Relaxed structures from a DFT study of an O vacancy near the interface of amorphous Al2O3 on ZnO(11-20)

They can include metastable forms and reference structures, such as a clean host or a free molecule. Learned potentials proposed many of the starting structures, and made any amorphous part.

A periodic cell (Al50O138Zn64), relaxed in r2SCAN:
252
Lattice="11.2082 0 0 0 10.4233 0 0 0 24.4161" pbc="T T T"
Zn 7.519 2.714 0.293
O 3.937 7.182 0.54
O 9.66 1.75 0.604
Zn 3.826 5.177 0.639
Zn 9.535 10.218 0.614
O 7.54 10.065 0.661
Zn 1.852 2.637 0.819
O 1.861 4.641 0.774
O 7.529 4.623 0.752
Zn 1.978 7.932 0.798
Zn 7.631 7.953 0.845
O 3.774 2.102 0.868
Zn 9.295 5.254 0.946
O 9.462 7.292 0.855
O 1.99 9.831 0.878
Zn 3.739 0.094 0.976
O 6.723 2.053 2.222
Zn 10.319 2.517 2.289
O 4.739 4.669 2.302
Zn 6.638 5.271 2.298
Zn 4.822 7.833 2.275
Zn 6.795 0.098 2.437
O 1.018 1.983 2.409
Zn 4.895 2.698 2.409
O 10.388 4.526 2.39
O 6.698 7.277 2.422
Zn 10.461 7.842 2.447
O 4.915 9.825 2.363
O 10.311 9.801 2.401
Zn 0.976 10.417 2.401
Zn 1.013 5.24 2.486
O 1.098 7.195 2.451
O 9.44 1.909 3.939
Zn 7.612 2.655 3.864
O 7.58 4.609 3.93
O 3.9 7.219 3.911
Zn 3.898 0.005 3.968
O 3.899 1.988 3.951
Zn 2.022 2.588 3.995
O 2.018 4.569 4.013
Zn 3.868 5.239 3.967
Zn 9.438 5.221 4.003
O 9.436 7.202 4.006
Zn 2.037 7.85 4.038
Zn 7.628 8.046 3.989
O 2.028 9.819 3.998
Zn 9.218 10.342 3.968
Zn 6.833 10.34 5.339
O 6.722 1.909 5.489
Zn 10.41 2.556 5.529
Zn 6.694 5.242 5.544
Zn 4.846 7.818 5.543
O 4.919 9.794 5.523
O 10.373 9.783 5.529
O 1.08 1.961 5.605
Zn 4.871 2.583 5.561
O 10.417 4.544 5.574
O 4.834 4.572 5.554
Zn 1.069 5.184 5.63
O 1.083 7.167 5.626
O 6.721 7.219 5.557
Zn 10.423 7.804 5.601
Zn 1.038 10.408 5.588
Zn 7.649 2.54 7.11
O 7.635 4.527 7.123
O 7.64 9.763 7.08
Zn 3.933 10.387 7.127
O 3.92 1.944 7.16
O 9.523 1.929 7.184
Zn 2.048 2.563 7.21
O 2.037 4.545 7.219
Zn 9.506 5.143 7.22
Zn 3.899 5.176 7.178
O 9.508 7.128 7.211
O 3.916 7.159 7.158
Zn 2.045 7.786 7.233
Zn 7.65 7.789 7.2
O 2.048 9.765 7.168
Zn 9.509 10.373 7.211
Zn 6.717 5.147 8.74
O 4.861 9.739 8.737
Zn 6.737 10.348 8.735
O 6.751 1.907 8.756
Zn 10.477 2.515 8.797
Zn 4.889 2.555 8.76
O 4.844 4.536 8.79
O 10.459 4.496 8.822
O 6.729 7.128 8.83
Zn 10.473 7.744 8.805
Zn 4.86 7.767 8.78
O 10.462 9.723 8.818
Zn 1.117 10.372 8.801
O 1.151 1.93 8.854
Zn 1.115 5.131 8.86
O 1.135 7.118 8.86
Zn 7.732 2.497 10.344
O 7.676 4.478 10.301
O 7.703 9.675 10.313
Zn 3.905 10.368 10.336
O 9.591 1.819 10.427
O 3.988 1.929 10.379
Zn 3.915 5.131 10.415
O 3.956 7.113 10.405
O 9.561 7.062 10.407
Zn 7.696 7.708 10.442
O 2.051 9.708 10.382
Zn 2.116 2.537 10.472
O 2.044 4.529 10.482
Zn 9.55 5.067 10.483
Zn 2.087 7.742 10.457
Zn 9.582 10.245 10.529
O 4.936 9.731 11.892
O 6.8 1.821 12.013
Zn 10.639 2.358 11.997
Zn 4.896 2.485 12.045
Zn 6.817 5.077 11.976
Zn 4.878 7.74 12.037
Zn 6.828 10.215 12.022
O 1.314 1.783 12.132
O 10.53 4.337 12.069
O 4.914 4.507 12.056
Zn 10.468 7.604 12.068
Zn 1.206 10.233 12.128
Zn 1.16 5.087 12.216
O 6.73 7.061 12.211
O 1.225 7.15 12.228
O 10.532 9.591 12.188
O 8.012 4.119 13.113
O 9.218 6.499 13.179
O 8.081 9.253 13.153
O 2.676 9.407 13.192
O 9.308 1.526 13.408
O 3.743 1.604 13.364
Al 7.757 2.434 13.406
O 2.484 4.169 13.368
O 3.766 6.777 13.388
Al 4.168 10.317 13.479
Al 9.66 4.817 13.635
Al 4.024 5.018 13.562
Al 7.852 7.555 13.56
Al 2.3 7.755 13.574
Al 2.188 2.4 13.738
Al 9.594 9.94 13.889
O 0.21 5.542 14.342
O 0.577 2.875 14.351
O 5.541 9.968 14.444
O 11.098 0.261 14.605
O 6.793 1.997 14.807
Al 10.396 1.95 14.839
O 4.921 4.224 14.841
O 9.941 8.333 14.816
O 9.517 3.709 15.076
Al 11.149 7.069 15.147
O 1.368 8.119 15.084
Al 1.275 4.346 15.306
O 7.516 7.331 15.316
Al 6.785 0.264 15.375
O 8.55 10.373 15.509
O 2.425 0.367 15.732
O 2.728 5.554 15.708
Al 0.988 9.857 15.711
O 2.512 2.992 15.776
Al 6.162 3.222 15.938
Al 3.784 4.158 16.245
O 6.863 4.864 16.252
O 4.967 7.715 16.332
Al 8.971 7.819 16.26
Al 6.306 6.538 16.419
O 10.128 1.824 16.604
O 10.297 6.668 16.638
Al 9.957 3.582 16.785
Al 3.162 1.514 16.86
O 4.656 2.685 16.916
O 0.349 4.376 16.879
Al 3.432 6.747 16.983
O 6.33 0.078 17.064
Al 9.441 0.192 17.087
O 11.085 9.739 17.212
O 7.272 2.753 17.352
O 4.532 5.37 17.472
Al 5.02 9.134 17.628
O 1.721 6.828 17.74
O 8.694 8.8 17.678
O 3.935 0.079 17.867
Al 7.412 4.583 17.918
Al 0.172 5.922 17.986
O 7.186 6.589 18.006
Al 7.013 1.267 18.229
O 9.181 4.441 18.154
O 2.148 1.625 18.445
O 3.872 7.901 18.417
O 8.667 0.746 18.625
O 2.766 4.177 18.902
Al 7.579 8.094 18.877
Al 11.099 9.051 18.87
Al 4.493 4.513 19.049
Al 1.314 3.069 19.124
O 10.678 7.327 19.135
Al 2.828 0.163 19.206
O 6.25 4.182 19.238
Al 2.353 7.671 19.159
O 6.137 9.115 19.153
O 1.628 9.267 19.317
O 10.857 2.4 19.381
O 0.372 4.768 19.412
Al 9.956 3.965 19.752
O 6.278 1.486 19.923
Al 9.671 1.276 20.095
O 10.38 9.965 20.211
O 8.633 2.792 20.325
Al 6.956 3.146 20.525
O 2.172 6.666 20.508
O 8.144 7.744 20.508
Al 5.72 10.268 20.459
Al 2.321 4.827 20.692
Al 9.793 6.976 20.652
O 3.912 10.322 20.673
O 4.187 4.755 20.8
O 1.753 3.061 20.9
O 9.464 5.247 20.918
O 6.866 4.394 21.816
O 11.021 7.645 21.788
O 6.628 9.669 21.862
O 10.125 1.193 21.992
Al 10.866 9.948 21.979
O 1.373 0.18 22.06
Al 5.277 5.097 22.125
Al 7.094 7.803 22.132
Al 1.64 1.988 22.233
O 5.45 6.859 22.17
Al 1.597 7.114 22.165
O 1.827 5.292 22.388
Al 3.135 10.131 22.357
Al 8.634 4.955 22.511
O 2.927 8.292 22.557
O 3.296 1.594 22.742
O 8.463 6.8 22.802
O 8.768 3.323 23.143
Al 10.104 2.286 23.391
Al 4.571 7.94 23.431
O 0.663 2.786 23.524
O 4.619 4.186 23.523
O 10.15 9.237 23.464
O 10.295 5.337 23.611
Al 10.215 7.371 23.57
O 4.504 9.826 23.608
Al 6.349 10.177 23.647
O 6.121 1.586 23.661
Al 4.55 2.409 23.695
Al 0.838 5.097 23.794
O 6.388 8.266 23.833
O 0.869 7.007 23.936

A periodic cell (Al50O138Zn64, charge +1, net moment 1 μB), relaxed in r2SCAN:
252
Lattice="11.2082 0 0 0 10.4233 0 0 0 24.4161" pbc="T T T"
Zn 7.486 2.771 0.203
O 3.937 7.188 0.525
O 9.684 1.743 0.593
Zn 3.808 5.186 0.605
O 7.553 10.072 0.593
Zn 9.554 10.221 0.582
O 7.527 4.653 0.721
Zn 1.838 2.633 0.798
O 1.856 4.634 0.759
O 9.466 7.294 0.848
Zn 1.974 7.923 0.767
Zn 7.638 7.938 0.789
Zn 3.711 0.094 0.926
O 3.765 2.1 0.858
Zn 9.303 5.256 0.926
O 1.973 9.82 0.862
Zn 6.63 0.251 2.166
O 6.699 2.154 2.211
Zn 10.326 2.537 2.257
O 4.711 4.701 2.29
Zn 6.613 5.24 2.262
Zn 4.806 7.831 2.25
O 4.885 9.832 2.346
O 1.017 1.981 2.404
Zn 4.835 2.742 2.406
O 10.393 4.531 2.374
O 1.113 7.199 2.442
O 6.686 7.274 2.373
Zn 10.479 7.831 2.423
O 10.315 9.792 2.384
Zn 0.993 10.42 2.386
Zn 1.026 5.245 2.466
O 9.445 1.967 3.941
Zn 7.604 2.681 3.868
O 7.577 4.656 3.928
O 3.909 7.24 3.906
Zn 3.881 0.015 3.963
Zn 9.456 0.014 3.996
O 3.891 1.993 3.951
Zn 2.008 2.595 3.994
O 2.011 4.573 4.007
Zn 9.475 5.171 4.004
Zn 3.851 5.262 3.967
O 9.495 7.175 4.009
Zn 7.632 7.655 3.994
Zn 2.036 7.854 4.035
O 2.016 9.825 3.998
O 6.717 1.964 5.503
O 4.88 9.793 5.529
Zn 6.713 0.015 5.585
O 1.084 1.96 5.609
Zn 4.835 2.606 5.568
Zn 10.426 2.577 5.567
O 4.811 4.584 5.551
O 10.427 4.552 5.593
Zn 1.084 5.189 5.638
Zn 6.674 5.196 5.583
O 1.102 7.17 5.629
O 6.698 7.196 5.609
Zn 4.824 7.813 5.559
Zn 10.447 7.791 5.628
O 10.397 9.775 5.572
Zn 1.073 10.41 5.617
O 7.644 4.535 7.144
O 7.656 9.749 7.128
O 3.921 1.939 7.164
O 9.527 1.925 7.192
Zn 2.047 2.564 7.23
Zn 7.666 2.562 7.154
O 2.036 4.541 7.224
Zn 9.517 5.15 7.248
Zn 3.893 5.179 7.201
O 9.514 7.131 7.219
O 3.917 7.159 7.171
Zn 7.657 7.772 7.244
O 2.042 9.754 7.191
Zn 3.907 10.386 7.168
Zn 2.044 7.775 7.258
Zn 9.524 10.374 7.258
O 4.869 9.733 8.742
O 6.754 1.896 8.764
Zn 4.892 2.548 8.776
Zn 10.482 2.509 8.824
O 4.848 4.527 8.791
O 10.461 4.486 8.832
Zn 6.716 5.146 8.772
Zn 10.477 7.735 8.833
Zn 4.86 7.76 8.803
O 10.464 9.712 8.842
Zn 6.738 10.341 8.806
Zn 1.114 10.366 8.835
O 1.155 1.921 8.86
Zn 1.116 5.12 8.877
O 1.135 7.105 8.87
O 6.73 7.124 8.854
O 7.682 4.463 10.309
O 7.71 9.661 10.345
O 9.594 1.805 10.435
O 3.993 1.916 10.383
Zn 7.737 2.484 10.367
Zn 3.919 5.117 10.427
O 9.561 7.047 10.418
O 3.957 7.097 10.411
O 2.057 9.691 10.392
Zn 3.904 10.357 10.353
Zn 2.122 2.524 10.492
O 2.05 4.514 10.483
Zn 9.553 5.054 10.505
Zn 2.088 7.726 10.477
Zn 7.699 7.695 10.479
Zn 9.586 10.233 10.565
O 4.938 9.712 11.89
O 6.805 1.805 12.02
Zn 10.648 2.343 12.014
Zn 6.823 5.062 11.992
Zn 4.88 7.725 12.048
O 1.321 1.764 12.139
Zn 4.902 2.469 12.057
O 10.539 4.321 12.074
O 4.922 4.49 12.054
Zn 10.473 7.584 12.084
Zn 1.214 10.218 12.149
Zn 6.824 10.2 12.066
Zn 1.166 5.069 12.228
O 6.733 7.045 12.22
O 1.23 7.13 12.234
O 10.544 9.569 12.197
O 8.024 4.102 13.113
O 9.221 6.48 13.182
O 8.099 9.229 13.152
O 2.685 9.383 13.194
O 9.317 1.511 13.408
O 3.751 1.585 13.365
Al 7.768 2.42 13.413
O 2.494 4.148 13.36
O 3.772 6.758 13.388
Al 4.172 10.299 13.485
Al 9.669 4.801 13.645
Al 4.03 5 13.561
Al 7.858 7.537 13.568
Al 2.307 7.734 13.581
Al 2.199 2.383 13.755
Al 9.604 9.919 13.898
O 0.215 5.526 14.349
O 0.581 2.862 14.352
O 5.569 9.954 14.418
O 11.111 0.246 14.603
Al 10.403 1.934 14.842
O 6.798 1.986 14.808
O 4.928 4.21 14.838
O 9.948 8.314 14.823
O 9.523 3.693 15.081
O 1.378 8.104 15.089
Al 11.159 7.054 15.156
Al 1.276 4.329 15.312
O 7.517 7.319 15.319
Al 6.798 0.253 15.369
O 8.559 10.364 15.502
O 2.443 0.355 15.715
O 2.728 5.537 15.704
Al 1.002 9.846 15.709
O 2.525 2.975 15.761
Al 6.17 3.216 15.935
Al 3.789 4.149 16.24
O 6.871 4.856 16.244
O 4.966 7.709 16.316
Al 8.974 7.792 16.265
Al 6.299 6.525 16.415
O 10.136 1.806 16.606
O 10.3 6.643 16.64
Al 3.173 1.504 16.849
Al 9.96 3.561 16.791
O 4.663 2.682 16.922
O 0.36 4.347 16.892
Al 3.432 6.74 16.97
O 6.334 0.07 17.052
Al 9.448 0.174 17.082
O 11.096 9.728 17.206
O 7.284 2.75 17.347
O 4.544 5.371 17.458
Al 5.021 9.124 17.61
O 1.722 6.817 17.731
O 8.707 8.79 17.674
O 3.943 0.074 17.858
Al 7.422 4.583 17.909
Al 0.177 5.908 17.985
O 7.195 6.584 17.995
Al 7.017 1.262 18.213
O 9.19 4.436 18.155
O 2.145 1.613 18.422
O 3.872 7.896 18.402
O 8.667 0.735 18.618
O 2.767 4.168 18.872
Al 7.582 8.088 18.865
Al 11.103 9.043 18.861
Al 4.496 4.5 19.028
Al 1.314 3.059 19.094
O 10.685 7.319 19.125
Al 2.356 7.666 19.145
O 6.137 9.103 19.136
Al 2.825 0.156 19.188
O 6.256 4.183 19.228
O 1.63 9.259 19.313
O 10.856 2.395 19.367
O 0.384 4.765 19.423
Al 9.961 3.958 19.749
O 6.278 1.483 19.906
Al 9.671 1.269 20.078
O 10.381 9.957 20.202
O 8.637 2.785 20.325
Al 5.713 10.264 20.425
Al 6.958 3.139 20.504
O 2.178 6.661 20.495
O 8.145 7.734 20.499
Al 9.798 6.968 20.632
Al 2.307 4.819 20.659
O 3.909 10.319 20.658
O 4.18 4.739 20.781
O 1.758 3.047 20.873
O 9.461 5.243 20.91
O 6.862 4.38 21.81
O 11.018 7.631 21.779
O 6.624 9.664 21.829
O 1.37 0.175 22.048
O 10.128 1.188 21.985
Al 10.867 9.943 21.963
Al 5.27 5.089 22.098
Al 1.597 7.101 22.145
Al 7.092 7.791 22.103
Al 1.634 1.984 22.208
O 5.446 6.851 22.152
Al 3.128 10.125 22.328
O 1.826 5.279 22.367
Al 8.624 4.955 22.492
O 2.921 8.286 22.548
O 3.286 1.589 22.735
O 8.451 6.795 22.805
O 8.77 3.322 23.135
Al 10.108 2.283 23.376
Al 4.566 7.935 23.404
O 0.664 2.798 23.505
O 4.62 4.186 23.512
Al 10.219 7.36 23.549
O 10.157 9.226 23.451
O 10.291 5.331 23.598
O 4.5 9.827 23.585
Al 6.344 10.173 23.584
O 6.108 1.587 23.657
Al 4.534 2.412 23.677
Al 0.834 5.075 23.767
O 6.38 8.27 23.808
O 0.869 6.99 23.923

A periodic cell (Al50O138Zn64, charge +2), relaxed in r2SCAN:
252
Lattice="11.2082 0 0 0 10.4233 0 0 0 24.4161" pbc="T T T"
Zn 7.461 2.821 0.104
O 3.938 7.197 0.512
O 9.69 1.745 0.579
Zn 3.79 5.199 0.576
O 7.552 10.074 0.559
Zn 9.556 10.229 0.552
O 1.848 4.634 0.747
O 7.53 4.654 0.707
Zn 1.974 7.915 0.739
Zn 1.823 2.635 0.783
O 9.464 7.301 0.839
Zn 7.634 7.924 0.757
O 1.964 9.814 0.82
Zn 3.693 0.092 0.881
O 3.751 2.102 0.857
Zn 9.303 5.269 0.905
Zn 6.481 0.4 1.921
Zn 10.317 2.577 2.215
Zn 6.574 5.206 2.222
Zn 4.801 7.843 2.232
Zn 1.028 0.003 2.344
O 6.657 2.224 2.262
O 4.675 4.728 2.283
O 6.673 7.26 2.338
O 4.871 9.855 2.331
O 0.999 1.985 2.398
Zn 4.772 2.779 2.419
O 10.395 4.551 2.359
Zn 1.035 5.264 2.447
O 1.117 7.216 2.433
Zn 10.477 7.826 2.41
O 10.328 9.794 2.36
O 9.444 2.031 3.945
Zn 7.588 2.719 3.897
O 7.571 4.723 3.938
O 3.909 7.274 3.898
Zn 3.867 0.033 3.951
Zn 9.845 0.171 4
O 3.862 2.006 3.962
Zn 1.978 2.612 3.993
O 1.996 4.588 4.002
Zn 9.515 5.148 4.006
Zn 3.828 5.3 3.964
O 9.512 7.17 4.006
Zn 7.614 7.301 3.976
Zn 2.029 7.87 4.03
O 1.998 9.845 3.992
O 6.697 2.019 5.537
O 4.781 4.612 5.549
O 4.819 9.807 5.547
O 1.073 1.966 5.614
Zn 4.783 2.649 5.574
Zn 10.432 2.623 5.617
O 10.43 4.581 5.616
Zn 1.094 5.212 5.646
Zn 6.641 5.179 5.635
O 1.104 7.19 5.627
O 6.681 7.198 5.626
Zn 4.81 7.821 5.567
Zn 10.444 7.791 5.635
O 10.415 9.783 5.608
Zn 1.114 10.419 5.652
Zn 6.498 0.166 5.947
O 3.913 1.943 7.172
O 9.521 1.934 7.203
Zn 2.038 2.578 7.249
Zn 7.68 2.607 7.208
O 2.029 4.55 7.228
O 7.647 4.563 7.168
Zn 3.88 5.198 7.226
O 3.91 7.174 7.178
O 9.509 7.157 7.224
O 2.016 9.747 7.227
O 7.655 9.757 7.172
Zn 3.849 10.394 7.223
Zn 9.52 5.181 7.278
Zn 2.032 7.768 7.279
Zn 7.649 7.774 7.261
Zn 9.522 10.39 7.293
O 4.872 9.741 8.745
O 6.75 1.891 8.773
Zn 4.887 2.554 8.793
O 4.848 4.53 8.79
O 10.456 4.489 8.841
Zn 6.708 5.164 8.808
Zn 4.854 7.766 8.821
O 1.151 1.923 8.867
Zn 10.481 2.516 8.852
Zn 1.11 5.121 8.897
O 1.125 7.103 8.881
O 6.727 7.138 8.868
Zn 10.47 7.741 8.857
O 10.449 9.715 8.863
Zn 6.737 10.34 8.895
Zn 1.092 10.372 8.878
O 7.682 4.456 10.317
O 9.591 1.801 10.445
O 3.993 1.912 10.388
Zn 7.735 2.482 10.393
Zn 3.919 5.112 10.441
O 9.557 7.039 10.426
O 3.953 7.09 10.413
O 2.056 9.682 10.403
O 7.713 9.654 10.39
Zn 3.896 10.356 10.372
Zn 2.123 2.522 10.511
O 2.053 4.508 10.485
Zn 9.552 5.05 10.528
Zn 2.085 7.719 10.494
Zn 7.698 7.69 10.51
Zn 9.583 10.231 10.603
O 4.933 9.698 11.887
O 6.806 1.795 12.031
Zn 10.653 2.335 12.029
Zn 6.825 5.053 12.011
O 1.324 1.752 12.144
Zn 4.906 2.462 12.071
O 10.546 4.312 12.079
O 4.928 4.481 12.053
Zn 10.475 7.572 12.099
Zn 4.88 7.715 12.056
Zn 6.812 10.188 12.126
Zn 1.17 5.059 12.24
O 6.733 7.034 12.228
O 1.232 7.118 12.241
O 10.555 9.555 12.206
Zn 1.218 10.209 12.172
O 8.035 4.09 13.112
O 9.224 6.465 13.184
O 8.118 9.209 13.155
O 2.691 9.367 13.198
O 9.325 1.5 13.409
O 3.755 1.571 13.366
Al 7.778 2.412 13.42
O 2.503 4.133 13.351
O 3.776 6.745 13.388
Al 4.173 10.287 13.49
Al 4.033 4.989 13.562
Al 7.863 7.522 13.577
Al 2.312 7.718 13.588
Al 9.677 4.79 13.653
Al 2.207 2.373 13.766
Al 9.615 9.902 13.908
O 0.585 2.854 14.353
O 0.22 5.515 14.355
O 5.603 9.951 14.383
O 11.125 0.235 14.6
Al 10.41 1.921 14.845
O 6.805 1.981 14.812
O 4.935 4.199 14.835
O 9.957 8.299 14.832
O 9.528 3.68 15.085
O 1.389 8.092 15.096
Al 11.169 7.043 15.166
Al 1.278 4.315 15.318
O 7.519 7.311 15.322
Al 6.812 0.248 15.364
O 8.571 10.359 15.498
O 2.465 0.342 15.703
O 2.73 5.525 15.698
Al 1.018 9.837 15.707
O 2.536 2.962 15.751
Al 6.178 3.214 15.935
Al 3.795 4.142 16.237
O 6.878 4.853 16.237
O 4.965 7.709 16.301
Al 8.978 7.769 16.269
Al 6.294 6.517 16.412
O 10.145 1.792 16.607
O 10.305 6.621 16.642
Al 3.185 1.497 16.842
Al 9.963 3.546 16.795
O 4.67 2.682 16.927
O 0.37 4.324 16.904
O 6.336 0.064 17.041
Al 3.433 6.736 16.958
Al 9.456 0.161 17.078
O 11.109 9.722 17.199
O 7.295 2.75 17.346
O 4.555 5.373 17.445
Al 5.023 9.117 17.597
O 1.726 6.809 17.722
O 8.721 8.784 17.67
O 3.954 0.072 17.855
Al 7.432 4.587 17.902
Al 0.185 5.897 17.983
O 7.203 6.582 17.986
Al 7.021 1.258 18.199
O 9.199 4.435 18.154
O 2.144 1.603 18.403
O 3.875 7.893 18.389
O 8.668 0.727 18.61
O 2.769 4.162 18.846
Al 7.587 8.087 18.853
Al 11.11 9.039 18.851
Al 4.498 4.491 19.01
Al 1.316 3.051 19.067
O 10.696 7.315 19.116
Al 2.36 7.662 19.132
O 6.139 9.097 19.123
Al 2.825 0.152 19.174
O 6.261 4.19 19.22
O 1.634 9.255 19.31
O 10.858 2.393 19.354
O 0.396 4.763 19.432
Al 9.968 3.954 19.744
O 6.278 1.482 19.892
Al 9.673 1.264 20.061
O 10.383 9.953 20.191
O 8.642 2.783 20.322
Al 5.709 10.264 20.398
Al 6.961 3.137 20.482
O 2.183 6.659 20.483
O 8.148 7.729 20.49
Al 2.295 4.813 20.631
Al 9.804 6.969 20.611
O 3.908 10.319 20.648
O 4.173 4.726 20.764
O 1.764 3.036 20.851
O 9.462 5.247 20.897
O 6.859 4.366 21.806
O 11.016 7.629 21.77
O 6.624 9.664 21.802
Al 10.868 9.937 21.947
O 1.368 0.172 22.038
O 10.129 1.182 21.977
Al 5.264 5.083 22.075
O 5.444 6.845 22.135
Al 1.596 7.093 22.126
Al 7.091 7.782 22.076
Al 1.632 1.981 22.187
O 1.823 5.272 22.35
Al 3.123 10.12 22.306
Al 8.624 4.96 22.467
O 2.918 8.281 22.539
O 3.28 1.586 22.733
O 8.442 6.792 22.803
O 8.78 3.326 23.112
Al 10.114 2.28 23.358
Al 4.562 7.929 23.38
O 10.156 9.223 23.441
O 0.665 2.805 23.489
O 4.623 4.187 23.507
Al 10.22 7.359 23.532
Al 6.343 10.159 23.539
O 10.286 5.331 23.586
O 4.502 9.826 23.563
O 6.095 1.581 23.688
Al 4.516 2.417 23.672
Al 0.829 5.064 23.744
O 6.376 8.269 23.786
O 0.866 6.981 23.909
